First-principles data

LiNbO3-type ZnTiO3 [R3c] by r2SCAN → ε_STH − ε_VBM 0.87 eV, self-trapped hole (STH) binding energy 0.248 eV
SrO2 [I4/mmm] by r2SCAN → ε_STH − ε_VBM 2.30 eV, self-trapped hole (STH) binding energy 0.981 eV
Be2PN3 [Cmc21] by r2SCAN → ε_STH − ε_VBM 1.37 eV, self-trapped hole (STH) binding energy 0.08 eV
MgO7S2 [#2] by r2SCAN → ε_STH − ε_VBM 2.63 eV, self-trapped hole (STH) binding energy 1.07 eV
MoO6W [#38] by r2SCAN → ε_STH − ε_VBM 1.05 eV, self-trapped hole (STH) binding energy 0.25 eV, depth of the self-trapped hole level on O 1.05 eV
scheelite-type SrMoO4 [I41/a] by r2SCAN → ε_STH − ε_VBM 1.79 eV, self-trapped hole (STH) binding energy 0.532 eV
Mg2SSe [#115] by r2SCAN → ε_STH − ε_VBM 0.81 eV, self-trapped hole (STH) binding energy 0.29 eV
O8Pb6Si [#186] by r2SCAN → ε_STH − ε_VBM 0.91 eV, self-trapped hole (STH) binding energy 0.332 eV
BBrMg2N2 [#15] by r2SCAN+rVV10 → ε_STH − ε_VBM 0.91 eV, self-trapped hole (STH) binding energy 0.292 eV
K2O4TiZn [#29] by r2SCAN → ε_STH − ε_VBM 1.25 eV, self-trapped hole (STH) binding energy 0.52 eV
dolomite-type SrSn(BO3)2 [R-3] by r2SCAN → ε_STH − ε_VBM 2.21 eV, self-trapped hole (STH) binding energy 0.84 eV
CaSc2O4 [Pnma] by r2SCAN → ε_STH − ε_VBM 1.28 eV, self-trapped hole (STH) binding energy 0.263 eV
As2O8Zn3 [#14] by r2SCAN+rVV10 → ε_STH − ε_VBM 1.60 eV, self-trapped hole (STH) binding energy 0.62 eV
tetragonal BaO2 [I4/mmm] by r2SCAN → ε_STH − ε_VBM 2.15 eV, self-trapped hole (STH) binding energy 0.95 eV
O9P4 [#167] by r2SCAN+rVV10 → ε_STH − ε_VBM 1.85 eV, self-trapped hole (STH) binding energy 0.741 eV
Ba3Br2CaP2 [#8] by r2SCAN → ε_STH − ε_VBM 0.71 eV, self-trapped hole (STH) binding energy 0.33 eV
MgO6Sb2 [#136] by r2SCAN → ε_STH − ε_VBM 1.26 eV, self-trapped hole (STH) binding energy 0.20 eV
BaBeFO4P [#9] by r2SCAN → ε_STH − ε_VBM 2.94 eV, self-trapped hole (STH) binding energy 1.26 eV, depth of the self-trapped hole level on O 2.94 eV
CsYF4 [Cmcm] by r2SCAN → ε_STH − ε_VBM 5.17 eV, self-trapped hole (STH) binding energy 2.086 eV
Ca2O8Sn3 [#12] by r2SCAN → ε_STH − ε_VBM 1.97 eV, self-trapped hole (STH) binding energy 0.84 eV
barite-type BaO4Se by r2SCAN+rVV10 → ε_STH − ε_VBM 2.72 eV, self-trapped hole (STH) binding energy 0.902 eV
cubic BaO3Sn by r2SCAN → ε_STH − ε_VBM 0.97 eV, self-trapped hole (STH) binding energy 0.23 eV
GeO8Zr3 [#121] by r2SCAN → ε_STH − ε_VBM 1.36 eV, self-trapped hole (STH) binding energy 0.42 eV
DyHO [#166] by r2SCAN → ε_STH − ε_VBM 1.57 eV, self-trapped hole (STH) binding energy 0.418 eV